Simulation summary

crystal & symmetry & system & functional & result \\
\hline
ordered Cu$_{2}$Ge$_{0.25}$Si$_{0.75}$O$_{4}$ & P$\bar{4}$m2, no. 115 & double counting: following, bands: r2scan, kelvin: 600 & r2SCAN+DMFT at 600 K & magnetic ions' share of the states at the poorer edge of the gap by DMFT, taken as 0 if there is no gap or a wide band sets it 45 % \\
CuMn$_{2}$(PO$_{4}$)$_{3}$ & P$\bar{1}$, no. 2 & - & HSE06 hybrid DFT & computed band gap 2.3 eV \\